Simulation summary

| formula | system | method | remark | Co 2p3/2 core-level shift with respect to the substrate line [eV] |
|---|---|---|---|---|
| bare (0001)-oriented cobalt surface | surface Co atom (bonded to 9 Co, and to C of the adsorbate; level with the adsorbate-free surface's top heavy atom; one of 3 alike) beside reacted SiMe3Cl (split into C2H6Si (on Co), CH3 (on Co) and Cl (on Co)), coverage 1.19 per nm² | PBEsol ΔSCF on r²SCAN+rVV10 geometries | its lab check passed, but had no case like this; other products may be lower; about the mean of a spin-split line | -0.14 |
| adsorbate-free (111) surface of CoSi₂ with Si/Co/Si as its top three atomic layers | surface Co atom (bonded to 7 Si, and to Si of the adsorbate; 0.5 Å below the adsorbate-free surface's top heavy atom) beside intact adsorbed SiCl2, coverage 0.91 per nm² | PBEsol ΔSCF on r²SCAN+rVV10 geometries | its lab check passed, but had no case like this | 0.00 |